Calculated properties

transition-state theory on optB88-vdW//r2SCAN+rVV10 (no better than guessing on published processes) predicts that the initial uptake of bis(ethylcyclopentadienyl)ruthenium after the inhibitor bis(dimethylamino)dimethylsilane (100 Pa; a layer with a one-molecule gap in each cell wherever it stays, which leaves SiOCH with none) on amorphous WO3 with 4.1 OH per nm² (a model of tungsten's native oxide) versus methylated amorphous SiO2 (a model of SiOCH), with 2.8 Si-CH3 and 1.4 OH per nm² (10 Pa precursor partial pressure) (remark: r2SCAN+rVV10 missed its lab check on sticking probabilities; first steps on ideal surfaces, not a film's selectivity; one patch of a glass that a learned potential made; the slab may have a lower form; this approach missed its lab check on selectivity; uptake on SiOCH may be too high; uptake on oxidised W is rough) has a base-10 logarithm of the oxidized-W-to-SiOCH uptake rate ratio at 250 °C of 4.0 and a base-10 logarithm of the oxidized-W-to-SiOCH uptake rate ratio at 350 °C of 2.5.